Simulation summary

Cr2TiTe6 [C2/m], (40-1) face, outermost layer Te, subsurface Te, Cr, Te and Ti; r2SCAN+rVV10; surface energy 0.41 J/m²
ThPS [P4/nmm], (100) face, outermost layer ThPS, subsurface ThPS; r2SCAN meta-GGA; surface energy 1.06 J/m²
MgHfN2 [R-3m], (21-34) face, outermost layer MgHfN2, subsurface MgHfN2; r2SCAN meta-GGA; surface energy 2.08 J/m²
Ca2MgO3 [P-3m1], (10-11) face, outermost layer half a plane of O, subsurface Ca, O and Mg; r2SCAN meta-GGA; surface energy 1.28 J/m²
Ba3IrO7 [P4/mbm], (001) surface, ending in half a plane of Ba2O over 2 O; r2SCAN meta-GGA; surface energy 0.95 J/m²
TiAu2 [I4/mmm], (101) face, outermost layer half a plane of Ti, subsurface Au; r2SCAN meta-GGA; surface energy 1.78 J/m²
Hf3O3N2 [Cmcm], (010) face, outermost layer 2 O, subsurface 2 Hf; r2SCAN meta-GGA; surface energy 1.30 J/m²
mullite-type Bi2Ga4O9, (001) face, outermost layer half a plane of Bi2O2, subsurface 2 O; r2SCAN meta-GGA; surface energy 0.78 J/m²
Cu2HgSiTe3S [Cm], (010) face, outermost layer CuTe, subsurface HgSiTeS; r2SCAN+rVV10; surface energy 0.56 J/m²
CaLaMgZn [P4mm], (100) face, outermost layer half a plane of MgZn, subsurface CaLa; r2SCAN meta-GGA; surface energy 0.85 J/m²
monoclinic BaBiO3 [C2/m], (001) face, outermost layer half a plane of Bi, subsurface 2 O; r2SCAN meta-GGA; surface energy 0.70 J/m²
Cs3Y2Br9 [R-3c], (11-20) face, outermost layer 2 Br, subsurface 2 Cs; r2SCAN+rVV10; surface energy 0.18 J/m²